Computed values

I adsorbed on clean Pt(111), coverage 5.0 nm⁻², 0.80 nm² cell by r2SCAN+rVV10 (remark: from a provisional projection; r2SCAN+rVV10's magnetism here may be an artefact) → average back-bond ICOHP to Pt before surface modification (bonds that stay intact, surface Pt that receives 1 added I) -1.08 eV, final-state average ICOHP of the unbroken back bonds to Pt of surface Pt atoms having 1 added I neighbours -1.04 eV